Simulation summary

CGaZr3 (space group Pm-3m) / r2SCAN / energy of formation: -0.6 eV/atom
CaO (001)/Ru (0001) interface / r2SCAN+rVV10 with HSE06 band edges / electron barrier: 2.60 eV
orthorhombic TiSi (210) on orthorhombic GeAsSe (001) / r2SCAN+rVV10 (remark: this method failed a lab check: work of separation) / work of separation: 0.810 J/m²
corundum-type Al2O3 (11−20)/Al (111) interface / r2SCAN+rVV10 with HSE06 band edges / electron barrier: 2.72 eV; vs experimental value: Al on Al2O3: Schottky barrier for electrons 1.92 eV (film, higher-barrier interface of thin Al-Al2O3-Al sandwich, corrected for Schottky lowering, internal photoemission)
beta-quartz-type AlO4P / G₀W₀@r2SCAN / calculated least direct gap by G0W0 with spin-orbit coupling: 9.47 eV / calculated excess of the least direct gap over the band gap by G0W0 with spin-orbit coupling: 0.01 eV
rhombohedral Bi2Te3 (0001) with a monoclinic ZrMo2O8 (20-1) overlayer / r2SCAN+rVV10 with HSE06 band edges / valence offset (film less substrate): -3.27 eV / conduction offset (film less substrate): 0.796 eV
hexagonal ZnO (10-10) with a rhombohedral MgCN2 (01-12) overlayer / r2SCAN+rVV10 with HSE06 band edges / valence offset (film less substrate): 0.492 eV / conduction offset (film less substrate): 3.00 eV
InxAl1−xN (x = 0.1875)/AlN interface, strained to GaN (0001) / HSE06 + spin-orbit coupling (remark: this method failed a lab check: barrier for holes) / hole barrier from the first layer into the second: 0.321 eV
tetragonal TlInSe2 (100) with a SnSe (100) [Pnma] overlayer / r2SCAN+rVV10 with HSE06 band edges / valence offset (film less substrate): 0.884 eV / conduction offset (film less substrate): 0.918 eV
AlN/InxAl1−xN (x = 0.0625) interface, strained to GaN (0001) / HSE06 + spin-orbit coupling (remark: this method failed a lab check: barrier for holes) / hole barrier from the first layer into the second: 0.0409 eV
cubic Cu3VS4 (110) with an orthorhombic Ca2Ga2O5 (010) overlayer / r2SCAN+rVV10 with HSE06 band edges / valence offset (film less substrate): -1.71 eV / conduction offset (film less substrate): 0.290 eV
cubic Ir3Ge7 (110) on trigonal Te (10-10) / r2SCAN+rVV10 / shortest distance across: 2.55 Å / interface dipole: 0.284 eV
cubic Ag (111) on hexagonal MoSe2 (0001), lattice match 2 / r2SCAN+rVV10 (remark: this method failed a lab check: work of separation) / work of separation: 0.772 J/m²
tetragonal In (001) on tetragonal CoSn2 (101) / r2SCAN+rVV10 / work of separation: 1.14 J/m² / shortest distance across: 2.70 Å / contact potential: -0.424 eV
R3c Ag3AsSe3(11-20) on P-3m1 BaMg2P2(10-11) / r2SCAN+rVV10 with HSE06 band edges / valence offset (film less substrate): 0.357 eV / conduction offset (film less substrate): -0.0529 eV
TaW (space group Cmmm) / r2SCAN+rVV10 / work of adhesion to MgO(001) by r2SCAN+rVV10: 1.76 J/m² / wetting ratio with MgO(001) by r2SCAN+rVV10: 0.23